[BSE on r2SCAN] Ga₃N₂O₂F₁₁ [C2/m]: linear dichroism at the N 1s absorption edge = 25.94 Mb, Bethe-Salpeter exciton binding energy Eb of the first N 1s absorption peak = 7.5 eV